Simulation summary

free pair of neutral hydrogen and germanium atoms, lowest electronic state found, relative to the separate atoms | scalar-relativistic PBE0 (remark: not checked against measurements) | V(r = 0.25 Å) 421.5 eV | V(r = 0.3 Å) 273.0 eV | V(r = 0.35 Å) 185.5 eV | V(r = 0.4 Å) 131.5 eV | V(r = 0.45 Å) 96.49 eV | V(r = 0.5 Å) 72.72 eV